Formula  Symmetry  Theory  Result
LiAg2TaTe4  I222  r²SCAN+rVV10  theoretical smallest direct bandgap minus fundamental bandgap of an isolated layer 0.74 eV; monolayer ionization potential 5.25 eV; vacuum-level shift from one side of a freestanding layer to the other 0.00 eV; theoretical band gap increase from bulk to freestanding monolayer 0.01 eV; total magnetic moment per area of an isolated single layer 0 μB per nm²
ScCrB3  Cmcm  r2SCAN  net spin moment 0.00 μ_B/atom